{"compound": "cubic AlIn3N4", "space_group": "Pm-3m, no. 221", "method": "DFT (PBE)", "remark": "doubtful: the cell and its end members may not have kept one structure", "E_mix (ref. AlN and InN, both Fm-3m) [meV/atom]": 192.5}
{"compound": "tetragonal AlInN2", "space_group": "P4/mmm, no. 123", "method": "r²SCAN+D3(BJ)", "remark": "doubtful: it includes the strain energy of another functional's geometry", "E_mix (ref. AlN and InN, both Fm-3m) [meV/atom]": 328.3}
{"compound": "Al3InN4", "space_group": "Pm-3m", "method": "MACE-MPA-0 (machine-learned potential)", "E_mix (ref. AlN and InN, both Fm-3m) [meV/atom]": 249.5}